Relaxed structures from a DFT study of the Ga vacancy at the Ga core of the Lomer edge dislocation in GaAs (F-43m)

They can include metastable forms and reference structures, such as a clean host or a free molecule. Learned potentials proposed many of the starting structures, and made any amorphous part.

The defect in the dipole's cell (As280Ga279, net moment 1 μB), relaxed in r2SCAN:
559
Lattice="19.9079 -20.1493 -2.0116 19.9108 20.1493 1.9971 0 0 16.0337" pbc="T T T"
As 10.617 -5.155 -0.195
Ga 19.955 -18.008 -0.01
As 22.051 -16.573 -0.013
As 18.076 -16.517 -0.01
Ga 24.426 -12.28 -0.01
Ga 20.43 -12.247 -0.009
Ga 16.531 -12.138 -0.008
Ga 12.625 -11.982 -0.006
As 26.505 -10.879 -0.011
As 18.519 -10.752 -0.008
As 22.444 -10.81 -0.011
As 10.615 -10.676 -0.007
As 14.625 -10.672 -0.011
Ga 8.758 -6.623 0
Ga 12.475 -6.624 0.002
Ga 16.451 -6.552 -0.017
Ga 20.333 -6.467 -0.014
Ga 24.357 -6.463 -0.012
Ga 28.461 -6.374 -0.012
Ga 32.59 -6.374 -0.013
As 6.8 -5.232 0.002
As 14.432 -5.233 0.001
As 18.307 -5.027 -0.013
As 22.287 -5.023 -0.01
As 26.341 -4.974 -0.01
As 34.709 -4.974 -0.012
As 30.525 -4.855 -0.01
Ga 5.583 -0.826 0.001
Ga 15.647 -0.825 -0.004
Ga 1.565 -0.744 -0.002
Ga 19.666 -0.743 -0.009
Ga 23.711 -0.701 -0.01
Ga 37.339 -0.701 -0.015
Ga 27.811 -0.624 -0.012
Ga 33.24 -0.624 -0.014
Ga 9.406 -1.216 0.066
Ga 11.826 -1.217 0.066
Ga 10.615 -4.098 1.942
As 19.559 -19.406 1.997
Ga 18.288 -15.098 1.994
Ga 22.257 -15.144 1.993
As 20.326 -13.675 1.993
As 24.345 -13.737 1.992
As 16.472 -13.52 1.995
Ga 18.509 -9.354 1.993
Ga 22.439 -9.361 1.992
Ga 26.492 -9.388 1.993
Ga 30.525 -9.395 1.992
Ga 10.615 -9.348 2.008
Ga 14.601 -9.321 1.989
As 8.635 -8.004 1.99
As 12.597 -8.006 1.991
As 16.553 -7.924 1.99
As 20.45 -7.894 1.992
As 24.451 -7.925 1.993
As 28.507 -7.871 1.993
Ga 6.858 -3.861 1.999
Ga 14.373 -3.86 1.997
Ga 18.143 -3.623 1.998
Ga 22.115 -3.594 1.996
Ga 26.212 -3.518 1.994
Ga 34.839 -3.519 1.992
Ga 30.526 -3.359 1.993
As 8.815 -2.529 2.032
As 12.415 -2.531 2.033
As 5.134 -2.212 2.004
As 16.097 -2.211 1.999
As 20.034 -2.148 1.995
As 24.047 -2.12 1.994
As 37.003 -2.12 1.989
As 28.218 -2.026 1.993
As 32.833 -2.026 1.991
Ga 8.194 1.908 2.007
Ga 13.036 1.908 2.004
Ga 4.064 2.089 2
Ga 17.168 2.089 1.993
Ga 21.185 2.141 1.993
Ga 25.125 2.199 1.994
Ga 35.927 2.2 1.988
Ga 28.792 2.675 1.992
Ga 32.259 2.675 1.991
As 10.615 3.112 2.001
As 6.248 3.464 1.998
As 14.983 3.464 1.995
As 19.088 3.577 1.993
As 23.064 3.631 1.994
As 26.768 3.924 1.992
As 34.283 3.925 1.99
As 30.526 4.271 1.992
Ga 8.598 7.726 2.001
Ga 12.635 7.726 2
Ga 16.715 7.869 1.998
Ga 20.711 7.901 1.996
Ga 24.61 8.011 1.992
Ga 28.516 8.167 1.993
As 10.617 9.249 2
As 14.635 9.27 1.999
As 18.697 9.338 1.998
As 22.622 9.397 1.994
As 26.516 9.476 1.989
Ga 24.693 13.597 1.983
Ga 16.786 13.686 1.997
Ga 20.81 13.682 1.992
As 18.855 15.126 1.996
As 22.836 15.121 1.992
Ga 19.95 -18.003 4.002
As 22.043 -16.564 4
As 18.072 -16.512 4.001
Ga 24.427 -12.282 3.997
Ga 20.432 -12.249 3.998
Ga 16.535 -12.141 3.999
Ga 12.632 -11.988 4.004
As 26.506 -10.879 3.997
As 18.522 -10.752 3.998
As 22.445 -10.81 3.997
As 10.615 -10.689 4.01
As 14.629 -10.673 3.996
Ga 8.645 -6.679 4.001
Ga 12.586 -6.678 4
Ga 16.486 -6.565 4.002
Ga 20.356 -6.474 3.999
Ga 24.369 -6.466 3.998
Ga 28.465 -6.374 3.997
Ga 32.586 -6.374 3.996
As 10.615 -5.353 4.007
As 6.737 -5.226 4.003
As 14.493 -5.227 4.001
As 18.344 -5.037 4
As 22.308 -5.027 3.999
As 26.35 -4.975 3.998
As 34.7 -4.975 3.996
As 30.525 -4.854 3.997
Ga 9.401 -1.235 4.018
Ga 11.83 -1.236 4.019
Ga 5.558 -0.823 4.01
Ga 15.672 -0.822 4.005
Ga 1.546 -0.744 4.008
Ga 19.685 -0.743 4.001
Ga 23.722 -0.701 3.999
Ga 37.329 -0.701 3.994
Ga 27.816 -0.624 3.997
Ga 33.236 -0.624 3.996
As 7.752 0.531 4.008
As 13.478 0.531 4.006
As 3.682 0.694 4.009
As 17.549 0.695 4.002
As 21.581 0.743 4
As 25.618 0.812 3.999
As 35.433 0.813 3.993
As 29.282 1.338 3.997
As 31.769 1.338 3.996
Ga 10.616 4.641 4.006
Ga 6.403 4.911 4.004
Ga 14.829 4.91 4.001
Ga 18.884 5.005 3.998
Ga 22.853 5.051 3.998
Ga 26.681 5.299 3.997
Ga 34.371 5.299 3.994
Ga 30.526 5.572 3.997
As 8.58 6.219 4.004
As 12.652 6.219 4.003
As 16.795 6.411 4
As 20.815 6.474 3.998
As 24.669 6.628 3.995
As 28.516 6.83 3.996
As 32.536 6.831 3.995
Ga 14.65 10.762 4.002
Ga 18.703 10.787 4
Ga 22.633 10.796 3.995
Ga 26.542 10.829 3.988
As 16.691 12.224 4.001
As 24.589 12.225 3.991
As 12.635 12.278 4.003
As 20.691 12.255 3.997
Ga 22.999 16.526 4.002
Ga 19.027 16.555 4.002
As 21.108 18.001 4
As 19.559 -19.406 6.006
Ga 18.288 -15.095 6.007
Ga 22.256 -15.142 6.007
As 20.325 -13.671 6.007
As 24.344 -13.735 6.005
As 16.471 -13.517 6.008
Ga 18.521 -9.361 6.006
Ga 22.446 -9.365 6.003
Ga 26.495 -9.389 6.002
Ga 30.525 -9.396 6.001
Ga 10.615 -9.337 6.008
Ga 14.62 -9.336 6.007
As 8.61 -8.018 6.008
As 12.62 -8.018 6.007
As 16.57 -7.934 6.007
As 20.461 -7.899 6.004
As 24.456 -7.927 6.003
As 28.508 -7.872 6.001
Ga 10.615 -4.023 6.008
Ga 6.847 -3.871 6.01
Ga 14.384 -3.871 6.008
Ga 18.153 -3.625 6.005
Ga 22.123 -3.596 6.004
Ga 26.216 -3.519 6.002
Ga 34.835 -3.52 6
Ga 30.526 -3.36 6.001
As 8.787 -2.512 6.009
As 12.443 -2.513 6.01
As 5.127 -2.216 6.011
As 16.103 -2.216 6.006
As 20.042 -2.149 6.005
As 24.052 -2.12 6.004
As 36.998 -2.12 5.999
As 28.22 -2.026 6.002
As 32.831 -2.026 6
Ga 8.184 1.916 6.011
Ga 13.046 1.916 6.008
Ga 4.054 2.1 6.012
Ga 17.177 2.1 6.006
Ga 21.19 2.145 6.005
Ga 25.127 2.201 6.003
Ga 35.925 2.201 5.998
Ga 28.792 2.676 6.002
Ga 32.259 2.676 6.001
As 10.615 3.114 6.009
As 6.24 3.471 6.01
As 14.991 3.471 6.008
As 19.097 3.585 6.006
As 23.068 3.636 6.005
As 26.769 3.925 6.001
As 34.283 3.926 5.999
As 30.526 4.272 6.001
Ga 8.598 7.725 6.009
Ga 12.635 7.725 6.007
Ga 16.714 7.866 6.006
Ga 20.709 7.899 6.003
Ga 24.607 8.009 5.999
Ga 28.51 8.161 6.003
As 10.616 9.249 6.008
As 14.635 9.27 6.007
As 18.695 9.338 6.005
As 22.619 9.397 6
As 26.513 9.476 5.995
Ga 24.656 13.584 6.002
Ga 16.774 13.683 6.007
Ga 20.785 13.674 6.005
As 18.834 15.122 6.005
As 22.797 15.111 6.004
Ga 19.955 -18.007 8.012
As 22.051 -16.571 8.012
As 18.076 -16.515 8.011
Ga 24.426 -12.278 8.009
Ga 20.431 -12.245 8.012
Ga 16.534 -12.138 8.014
Ga 12.631 -11.987 8.01
As 26.506 -10.878 8.008
As 22.444 -10.808 8.01
As 10.615 -10.688 8.005
As 14.628 -10.672 8.018
As 18.52 -10.749 8.015
Ga 8.645 -6.679 8.015
Ga 12.585 -6.678 8.014
Ga 16.486 -6.565 8.013
Ga 20.356 -6.475 8.009
Ga 24.369 -6.466 8.007
Ga 28.465 -6.374 8.006
Ga 32.586 -6.374 8.005
As 10.614 -5.353 8.009
As 6.737 -5.226 8.017
As 14.493 -5.227 8.015
As 18.344 -5.037 8.01
As 22.308 -5.027 8.009
As 26.35 -4.975 8.007
As 34.7 -4.975 8.005
As 30.525 -4.854 8.005
Ga 9.4 -1.236 8.001
Ga 11.83 -1.237 8.001
Ga 5.557 -0.823 8.014
Ga 15.672 -0.823 8.008
Ga 1.546 -0.744 8.016
Ga 19.685 -0.743 8.009
Ga 23.722 -0.701 8.008
Ga 37.329 -0.701 8.003
Ga 27.815 -0.624 8.007
Ga 33.236 -0.624 8.005
As 7.752 0.531 8.013
As 13.477 0.53 8.01
As 3.681 0.694 8.016
As 17.548 0.694 8.009
As 21.58 0.744 8.009
As 25.618 0.812 8.009
As 35.433 0.813 8.003
As 29.282 1.338 8.006
As 31.769 1.338 8.005
Ga 10.616 4.642 8.012
Ga 6.403 4.913 8.016
Ga 14.829 4.911 8.014
Ga 18.884 5.007 8.013
Ga 22.853 5.054 8.01
Ga 26.677 5.296 8.007
Ga 34.374 5.297 8.005
Ga 30.526 5.572 8.006
As 8.58 6.221 8.014
As 12.652 6.22 8.013
As 16.795 6.413 8.014
As 20.815 6.477 8.012
As 24.669 6.632 8.007
As 28.513 6.826 8.006
As 32.539 6.827 8.005
Ga 14.647 10.76 8.012
Ga 18.695 10.783 8.011
Ga 22.62 10.788 8.008
Ga 26.522 10.812 8.006
As 16.685 12.222 8.011
As 20.679 12.249 8.009
As 24.572 12.215 8.007
As 12.633 12.277 8.012
Ga 22.988 16.523 8.009
Ga 19.019 16.553 8.01
As 21.1 18 8.009
As 19.571 -19.412 10.017
Ga 18.288 -15.096 10.015
Ga 22.257 -15.141 10.013
As 20.325 -13.673 10.014
As 24.345 -13.735 10.012
As 16.472 -13.519 10.017
Ga 18.508 -9.352 10.02
Ga 22.438 -9.36 10.015
Ga 26.492 -9.387 10.012
Ga 30.525 -9.394 10.011
Ga 10.615 -9.348 10.007
Ga 14.599 -9.32 10.025
As 8.633 -8.007 10.025
As 12.595 -8.005 10.025
As 16.552 -7.923 10.024
As 20.449 -7.893 10.018
As 24.45 -7.924 10.013
As 28.506 -7.871 10.011
Ga 6.858 -3.861 10.021
Ga 14.373 -3.861 10.02
Ga 18.142 -3.623 10.012
Ga 22.115 -3.594 10.012
Ga 26.211 -3.518 10.01
Ga 34.839 -3.519 10.009
Ga 30.526 -3.359 10.009
As 8.816 -2.531 9.987
As 12.413 -2.533 9.988
As 5.134 -2.212 10.019
As 16.096 -2.211 10.014
As 20.033 -2.148 10.015
As 24.047 -2.12 10.013
As 37.003 -2.12 10.008
As 28.218 -2.026 10.011
As 32.833 -2.026 10.009
Ga 8.194 1.908 10.014
Ga 13.035 1.907 10.012
Ga 4.063 2.09 10.024
Ga 17.168 2.09 10.018
Ga 21.185 2.142 10.015
Ga 25.124 2.199 10.014
Ga 35.927 2.2 10.009
Ga 28.792 2.675 10.011
Ga 32.259 2.675 10.01
As 10.615 3.113 10.016
As 6.248 3.465 10.022
As 14.982 3.463 10.02
As 19.088 3.578 10.018
As 23.064 3.633 10.015
As 26.767 3.924 10.012
As 34.284 3.924 10.01
As 30.526 4.271 10.01
Ga 8.598 7.727 10.018
Ga 12.635 7.727 10.017
Ga 16.715 7.87 10.017
Ga 20.711 7.903 10.016
Ga 24.607 8.01 10.014
Ga 28.51 8.162 10.009
As 10.616 9.25 10.017
As 14.635 9.271 10.017
As 18.696 9.34 10.018
As 22.62 9.399 10.016
As 26.512 9.476 10.017
Ga 24.656 13.584 10.013
Ga 16.773 13.683 10.016
Ga 20.785 13.674 10.015
As 18.834 15.122 10.015
As 22.797 15.111 10.014
Ga 10.614 -4.103 10.077
Ga 19.955 -18.004 12.018
As 22.049 -16.567 12.017
As 18.076 -16.515 12.018
Ga 24.426 -12.28 12.016
Ga 20.431 -12.247 12.018
Ga 16.531 -12.137 12.021
Ga 12.625 -11.981 12.02
As 26.506 -10.879 12.015
As 18.52 -10.752 12.02
As 22.444 -10.809 12.016
As 10.615 -10.675 12.023
As 14.625 -10.672 12.024
Ga 8.758 -6.626 12.012
Ga 12.469 -6.623 12.013
Ga 16.448 -6.551 12.032
Ga 20.331 -6.466 12.023
Ga 24.356 -6.462 12.018
Ga 28.46 -6.373 12.015
Ga 32.59 -6.374 12.014
As 6.8 -5.233 12.018
As 14.428 -5.233 12.016
As 18.305 -5.027 12.023
As 22.286 -5.023 12.019
As 26.34 -4.974 12.015
As 34.709 -4.974 12.013
As 30.525 -4.855 12.012
Ga 9.403 -1.221 11.957
Ga 11.825 -1.223 11.957
Ga 5.582 -0.825 12.022
Ga 15.647 -0.825 12.017
Ga 1.565 -0.743 12.026
Ga 19.666 -0.743 12.019
Ga 23.711 -0.701 12.017
Ga 37.34 -0.701 12.013
Ga 27.811 -0.624 12.016
Ga 33.24 -0.624 12.014
As 7.748 0.528 12.028
As 13.481 0.525 12.027
As 3.698 0.683 12.033
As 17.532 0.683 12.027
As 21.569 0.737 12.021
As 25.612 0.808 12.019
As 35.439 0.81 12.013
As 29.281 1.336 12.015
As 31.77 1.336 12.014
Ga 10.616 4.642 12.02
Ga 6.405 4.914 12.023
Ga 14.827 4.913 12.02
Ga 18.884 5.008 12.019
Ga 22.853 5.053 12.018
Ga 26.681 5.3 12.015
Ga 34.371 5.3 12.013
Ga 30.526 5.572 12.013
As 8.581 6.221 12.022
As 12.651 6.22 12.021
As 16.795 6.413 12.02
As 20.815 6.476 12.019
As 24.669 6.63 12.018
As 28.516 6.831 12.015
As 32.535 6.831 12.014
Ga 14.65 10.762 12.022
Ga 18.703 10.788 12.022
Ga 22.633 10.797 12.022
Ga 26.54 10.828 12.025
As 16.691 12.224 12.022
As 24.588 12.226 12.025
As 12.635 12.278 12.021
As 20.691 12.256 12.023
Ga 22.999 16.526 12.017
Ga 19.027 16.555 12.018
As 21.108 18.001 12.019
As 10.612 -5.155 12.216
As 19.571 -19.413 14.018
Ga 18.287 -15.096 14.022
Ga 22.256 -15.141 14.021
As 20.325 -13.673 14.021
As 24.345 -13.736 14.019
As 16.471 -13.52 14.023
Ga 18.509 -9.356 14.023
Ga 22.439 -9.362 14.02
Ga 26.491 -9.388 14.019
Ga 30.525 -9.395 14.018
Ga 10.615 -9.32 14.025
Ga 14.587 -9.314 14.023
As 8.63 -7.981 14.024
As 12.6 -7.979 14.024
As 16.551 -7.931 14.024
As 20.449 -7.896 14.021
As 24.45 -7.925 14.019
As 28.506 -7.872 14.019
Ga 7.178 -3.92 14.026
Ga 14.053 -3.921 14.025
Ga 17.991 -3.62 14.022
Ga 22.055 -3.593 14.021
Ga 26.19 -3.52 14.019
Ga 34.86 -3.521 14.017
Ga 30.526 -3.366 14.018
As 9.31 -2.6 14.03
As 11.92 -2.603 14.032
As 5.394 -2.249 14.028
As 15.835 -2.248 14.023
As 19.926 -2.16 14.021
As 24.005 -2.124 14.02
As 37.044 -2.125 14.016
As 28.205 -2.03 14.019
As 32.845 -2.03 14.017
Ga 8.193 1.913 14.027
Ga 13.038 1.913 14.025
Ga 4.062 2.099 14.029
Ga 17.17 2.099 14.022
Ga 21.185 2.145 14.021
Ga 25.125 2.201 14.021
Ga 35.927 2.202 14.015
Ga 28.792 2.675 14.018
Ga 32.259 2.675 14.017
As 10.615 3.114 14.026
As 6.248 3.469 14.027
As 14.983 3.468 14.024
As 19.091 3.583 14.022
As 23.065 3.634 14.021
As 26.768 3.925 14.019
As 34.282 3.925 14.017
As 30.526 4.272 14.018
Ga 8.598 7.726 14.027
Ga 12.634 7.726 14.025
Ga 16.715 7.869 14.024
Ga 20.711 7.901 14.023
Ga 24.61 8.011 14.022
Ga 28.516 8.167 14.019
As 10.616 9.25 14.026
As 14.635 9.27 14.025
As 18.697 9.339 14.024
As 22.621 9.397 14.022
As 26.515 9.476 14.024
Ga 24.692 13.598 14.032
Ga 16.786 13.686 14.026
Ga 20.809 13.682 14.028
As 18.854 15.126 14.025
As 22.834 15.121 14.027
As 7.747 0.528 16.026
As 13.483 0.528 16.023
As 3.698 0.682 16.024
As 17.533 0.683 16.017
As 21.569 0.737 16.021
As 25.612 0.809 16.023
As 35.439 0.81 16.018
As 29.281 1.336 16.022
As 31.77 1.336 16.021
Ga 10.616 4.642 16.032
Ga 6.404 4.914 16.031
Ga 14.828 4.913 16.029
Ga 18.884 5.008 16.026
Ga 22.853 5.052 16.025
Ga 26.682 5.3 16.023
Ga 34.37 5.3 16.021
Ga 30.526 5.572 16.022
As 8.581 6.221 16.03
As 12.651 6.22 16.029
As 16.795 6.413 16.028
As 20.816 6.475 16.026
As 24.669 6.629 16.024
As 28.517 6.831 16.023
As 32.535 6.831 16.021
Ga 14.65 10.761 16.029
Ga 18.703 10.786 16.028
Ga 22.632 10.793 16.025
Ga 26.554 10.834 16.024
As 16.692 12.223 16.028
As 24.59 12.218 16.024
As 12.635 12.278 16.029
As 20.692 12.253 16.027
Ga 23.149 16.528 16.026
Ga 19.087 16.556 16.027
As 21.215 17.988 16.026
